Calculations on isopropanol on bare copper(100) (coverage 0.99 per nm², intact) with rev-vdW-DF2 yield a length of the shortest adsorbate-to-surface O-Cu bond of 2.29 Å.